crystal  case  theory  remark  apparent barrier (transition state vs. separated reactants) [eV]
TiN(100) (clean surface)  reaction Mo(PhEt)2 → C16H19Mo* + H* (by C-H scission, on the surface's metal atoms; Mo(PhEt)2 = bis(ethylbenzene)molybdenum) at a full inhibitor layer of butanal (bound by butanal → C4H7O* + ½ H2; 5.6 per nm²), less one molecule per cell,, 1.78 nm² cell  r2SCAN+rVV10  not checked against measurements; from a constrained structure, not a true saddle  1.58